First-principles data

rev-vdW-DF2 on r2SCAN+rVV10 geometries gives the reaction Nb-O + NH3 → Nb-NH2 + H-O of one molecule with one Nb-O bond in amorphous-phase Nb₂O₅ (lowest located in a site search for this bond type) (remark: barely checked against measurements; a learned potential made the glass; probably about 0.2 eV too low, to judge by coupled cluster on molecules; the search is unsure in glasses with a metal) an energy of the transition state with respect to the separated reactants (free molecule and glass) of -0.08 eV.
r2SCAN gives diffusion of the interstitial F along the Σ5 (310)[001] symmetric tilt grain boundary in L12 Al3Sc (remark: not checked against measurements; may depend on the cell's width) a migration barrier Em, [001] direction of 0.83 eV, an excess migration barrier over bulk for the easiest direction of 0.24 eV and a migration barrier in the easiest direction minus the bulk's, plus the segregation energy of -1.21 eV.
PBEsol predicts that the band of the antisymmetric Mo-O stretch of O bonded to Mo and Y (2 modes per cell) at the reacting site after the step O-H* + MoO2Cl2 → O-MoO2Cl* + HCl on hydroxylated (111) surface of bixbyite Y₂O₃ with a bridging OH density of 3.1 nm⁻² (lateral cell size 1.9 nm²) (remark: not checked against measurements; the product may have lower forms; rough, from few k-points) has an IR intensity per cell summed over both in-plane directions of 860 km/mol.
DD-PBE0 on HSE06 geometries gives C on O's site next to Mg on Hf's site in monoclinic HfO2 (space group P21/c) (charge -1, spin 1/2, on the O site with 3 Hf at a mean 2.08 Å, about C1 symmetry, nucleus: O with 4 Hf at 2.11 to 2.28 Å, 2.54 Å from the atom with the most spin) (remark: this charge is never the stable one; the sign means little, as η is near 1) a quadrupolar coupling constant χ of oxygen-17 of -1.08 MHz.